compound	symmetry	system	functional	average phonon thermal conductivity at 300 K from Boltzmann transport with an ML potential [W/m·K]	highest principal lattice thermal conductivity at 300 K from the Peierls–Boltzmann equation with a machine-learned force field [W/m·K]	lowest directional lattice thermal conductivity at 300 K from the Boltzmann transport equation with a machine-learning interatomic potential [W/m·K]	lattice thermal conductivity anisotropy ratio κ_max/κ_min at 300 K (BTE, machine-learned potential)	isotopically pure mean κL at 300 K (MLIP, BTE) [W/m·K]	phonon ⟨Γ/ω⟩ at 300 K (MLIP, BTE) [%]
Mg₂AgAlPo₄	#121	temperature: 300	Boltzmann equation in PET-MAD, on a structure that the potential relaxed and DFT didn't	2.78	2.93	2.70	1.09	2.78	1.50
Ca₂In₂S₅	#164	temperature: 300	Boltzmann equation in PET-MAD, on a structure that the potential relaxed and DFT didn't	7.80	11.17	1.08	10.36	7.87	1.23
Cu₂CdSnSeS₃	#8	temperature: 300	Boltzmann equation in PET-MAD, on a structure that the potential relaxed and DFT didn't	4.17	4.68	3.85	1.22	4.21	3.45
Cu₂ZnSiTe₂S₂	#5	temperature: 300	Boltzmann equation in PET-MAD, on a structure that the potential relaxed and DFT didn't	5.47	5.80	5.23	1.11	5.57	2.21